indium arsenide (InAs), Cd_{In}, charge -1 by hybrid DFT (HSE06) => onsite force constant Φii of the cadmium atom along any direction 5.9 eV/Å²